{"formula": "zinc-blende silicon carbide", "case": "interstitial H atom (H_i), 3C host, T_d-symmetric defect in charge state -1", "xc": "PBEsol at r²SCAN's lattice", "mean distance from H to 4 Si neighbours (for the defect's H) [Å]": 1.819}